First-principles data

Ti6Fe4ZnIn (I4/mmm) by AM05 → energy of formation -0.34 eV per atom
L10 NiPd by DFT-r2SCAN (remark: doubtful) → energy of formation 0.10 eV per atom